Simulation summary

Formula & Symmetry & Case & Theory & Remark & Result \\
\hline
organosilicate glass (SiCOH) with CH2 as a quarter of its bridges (modelled as Si32C16O48H32) & - & reaction Si-C + HBr → Si-Br + H-C of one molecule with one Si-C bond, at the bond with the lowest transition state found & r²SCAN on r²SCAN+rVV10 geometries & barely checked against measurements; the glass is a bond-switching model; probably about 0.2 eV too low, to judge by coupled cluster on molecules & activation barrier ΔE‡ referenced to the molecule's most stable precursor state at the bond 1.39 eV \\
amorphous indium gallium zinc oxide with an atomic ratio of In:Ga:Zn = 2:1:1 & - & In atom (with a share of the trapped electrons; neighbours O at 2.14, 2.17, 2.21 and 2.39 Å; H at 2.30 Å; nearest metal Zn at 2.88 Å; 1.89 Å from the defect) at an O vacancy with one H 2.6 Å away (charge -1; as H on metal; the missing O was bonded to 2 In and 2 Zn; the metals nearest to the vacant site are Zn at 1.6 Å, In at 1.9 Å, In at 2.1 Å, Zn at 2.5 Å and Zn at 3.5 Å) & DFT-r2SCAN & a learned potential made the glass; metals trap two of the electrons, and in HSE06 such forms are almost never as stable as charge +1 & increase in s-electron count within the atomic sphere relative to the same atom without the defect 0.09 \\
c-BN:Ge (F-43m) with Ge_N on 1.56% of N sites, 1.3×10²¹ cm⁻³ & - & periodic dopant array, charge state q = 0, cell fixed to the undoped r2SCAN lattice, local symmetry 3m, no SOC & TASK on r²SCAN geometries & not checked against measurements; another form is close in energy, and other methods may prefer it & Ω$_{cell}$ × rms hole–dopant matrix element M$_{kk}$′ for k and k′ 0.75 Å⁻¹ apart at 0.30 eV from the band edge 16 eV Å³ \\
diamond cubic Si & Fd-3m & interstitial Be, charge +1, spin 1/2, about D3d symmetry, nucleus: Si with 4 Si at 2.35 to 2.36 Å, 3.56 Å from the atom with the most spin, mean of 6 alike & PBEsol on HSE06 geometries & - & spin density integrated over the atom's Voronoi cell 0.021 electrons \\
bixbyite In$_{2}$O$_{3}$ & Ia-3, cubic & As$_{O}$ center, net spin moment: 0 μB for charge +5, 1 μB for charge +4, metastable defect configuration for charge +5 & DFT-r2SCAN & it has rearranged away from the named sites; one charge is never the lowest (negative U); an unsure charge correction & ΔQ (+5/+4) 7.41 amu^½ Å; ΔR$_{max}$ between charge states +5 and +4 1.05 angstrom \\
monoclinic HfO$_{2}$ & - & S$_{O}$-Sn$_{Hf}$ pair, charge +1, spin 1/2, on the O site with 3 Hf at a mean 2.08 Å, about C1 symmetry, nucleus: O with 3 Hf at 2.08 to 2.14 Å, 2.97 Å from the atom with the most spin & DD-PBE0 on HSE06 geometries & this charge is never the stable one & isotropic hyperfine parameter a for ¹⁷O -6.75 MHz; axial component of the ¹⁷O hyperfine tensor, (A∥ − A$_{iso}$)/2 -4.71 MHz; e²qQ/h for ¹⁷O 1.88 MHz; spin density integrated over the atom's Voronoi cell 0.031 electrons \\
Mg_i in amorphous CaMgSi$_{2}$O$_{6}$ & - & E$_{F}$ = (E$_{VBM}$ + E$_{CBM}$)/2 & PBEsol on r²SCAN geometries & not checked against measurements; a learned potential made the glass & equilibrium charge state 2 e \\
Rh(acac)3(ads) → Rh(CH$_{3}$C(O)CHC(CH$_{2}$)O)(acac)2(ads) + H(ads) on Si-precovered Rh(211) (4.5 Si/nm²) & - & 1.78 nm² cell, acac: acetylacetonate & harmonic transition-state theory on rev-vdW-DF2 & this method missed its lab check on clean surfaces' barriers; may be too fast, as any rise to the separated fragments isn't counted & log10 k$_{fwd}$ (s⁻¹) at 200 °C 8.5; log10 k$_{fwd}$ (s⁻¹) at 300 °C 9.3; log10 k$_{fwd}$ (s⁻¹) at 400 °C 9.8; log10 of the reactive sticking coefficient at 300 °C 0.0 \\
InN (space group P6_3mc) doped with 4.5×10²⁰ cm⁻³ of C replacing 1.39% of the In atoms & - & supercell with periodic neutral dopants, lattice constants from r2SCAN for the undoped host, m site, no spin-orbit & LAK on r²SCAN geometries & not checked against measurements & penetration of the Fermi level into the conduction band 1.187 eV \\
non-crystalline In-Ga oxide of metal composition In:Ga = 1:5 & - & O atom (neighbours Ga at 1.80 Å (which has 4 O), Ga at 1.86 Å (5 O), In at 2.14 Å (4 O); 3.3 Å from the defect) at an O vacancy with one H 2.8 Å away (charge 0; as H on metal; the missing O was bonded to 1 In and 2 Ga; the metals nearest to the vacant site are Ga at 2.1 Å, In at 2.2 Å, Ga at 2.6 Å, In at 2.8 Å and Ga at 3.2 Å) & HSE06 on r²SCAN geometries & not checked against measurements; a learned potential made the glass; this form is never the stable one in HSE06 & ¹⁷O isotropic hfcc -112 MHz; principal ¹⁷O HFCC (smallest in magnitude) -98.0 MHz; ¹⁷O hyperfine coupling A$_{yy}$ (intermediate-magnitude principal value) -98.0 MHz; ¹⁷O hyperfine principal value (largest in magnitude) -139 MHz \\
initially clean Al(111) with 3.6 Cl atoms added per nm² & - & recoil ejection of Cl from the surface, kick along the outward normal to the Cl atom, which has 1 Cl-Al bond to the surface and is outermost, 0.83 nm² cell at 0 K, one trajectory after a recoil of 4.139 eV, the departing fragment being the kicked atoms with any ligands that hung on them, less any that have broken away & r²SCAN molecular dynamics & - & force pulling the departing fragment back at t = 12.92 fs 2.25 eV/Å; force pulling the departing fragment back at t = 24.31 fs 2.37 eV/Å; force pulling the departing fragment back at t = 41.51 fs 2.41 eV/Å; force pulling the departing fragment back at t = 88.75 fs -4.79 eV/Å; force pulling the departing fragment back at t = 120.57 fs 2.04 eV/Å \\
activated complex in the gas-phase protolytic reaction between Rh(CH$_{3}$O)$_{2}$F$_{4}$ and CH$_{3}$OH that yields Rh(CH$_{3}$O)$_{3}$F$_{3}$ and HF & - & quartet spin surface & ωB97X-D3(BJ) & - & modulus of the imaginary frequency ω‡ 72 cm-1; sum of Hirshfeld atomic charges Σq over the fragment from reactant 1 -0.26 e; spin density summed over the first reactant's atoms 2.02 \\
amorphous Si2N2O with 1.7 NH2, 3.4 OH and 3.4 NH per nm² & - & etch step (*N)(*O)2SiF + HF(g) + HF(g) → (*N)(*O)SiF2 + *OH + HF(g) (HF breaking the Si-O back bond, with a second HF as the proton's relay), at the Si that starts bonded to F at 1.59, O at 1.62, O at 1.62 and N at 1.70 Å, whose 1.62 Å bond breaks, 1.18 nm² cell & r²SCAN+rVV10 & its edge-sharing tetrahedra may be unusually reactive; one patch of a glass that a learned potential made; one site of one small amorphous model; the surface is metastable, as it has a lower form & highest occupied orbital energy ε$_{HOMO}$ of the slab relative to E$_{vac}$ (post-step, any volatile product removed) -6.02 eV; vacuum-aligned lowest unoccupied level of the product slab, free of gaseous products -1.50 eV; change in outward dipole moment per cell after the reaction step and removal of any gaseous product, relative to the surface before the step 0.02 e Å \\
amorphous In-Zn oxide (In:Zn = 1:2) & - & O atom (neighbours Zn at 2.03 Å (which has 4 O), Zn at 2.06 Å (4 O), Zn at 2.11 Å (5 O), In at 2.38 Å (6 O)), defect-free, quenched sample 1, 1 eV broadening, energy scale calibrated to ZnO's measured peak & r²SCAN with a full core hole & such values missed their lab check; a learned potential made the glass & onset energy of the oxygen K-edge NEXAFS spectrum at the 0.25 Mb level 531.43 eV; centre of gravity of the oxygen K-edge X-ray absorption spectrum over 528–548 eV 537.83 eV; O K-edge NEXAFS peak position (1st of 2) 534.1 eV; photon energy of O K-edge absorption peak 2 of 2 536.9 eV \\
pristine Ru(0001) & - & band of the symmetric C-H stretch of CH2 bonded to C and Zn (one mode per cell) at the reacting site after the step ZnEt2 → ZnEt* + Et*, computational cell 1.0 nm² in area & rev-vdW-DF2 & such values missed their lab check in r2SCAN+rVV10; the product may have lower forms & vibrational frequency in the harmonic approximation 2934 cm-1 \\
hexagonal La2O3 & P-3m1 & Hf on La's site next to Sr on La's site, charge +1, spin 1/2, about C1 symmetry, nucleus: O with 1 Hf at 2.01 Å and 3 La at 2.52 to 2.81 Å, part of the defect, 2.42 Å from the atom with the most spin & PBEsol on HSE06 geometries & a lower, rearranged state exists & isotropic hyperfine parameter a for ¹⁷O -27.1 MHz; axial component of the ¹⁷O hyperfine tensor, (A∥ − A$_{iso}$)/2 -40.5 MHz; e²qQ/h for ¹⁷O -4.17 MHz; spin density integrated over the atom's Voronoi cell 0.269 electrons \\